{"formula": "AgI3", "sg": "R-3m, No. 166", "xc": "HSE06", "calculated band gap [eV]": 1.13}
{"formula": "AuCuSb", "sg": "P2_13, No. 198", "xc": "HSE06", "calculated band gap [eV]": 0.00}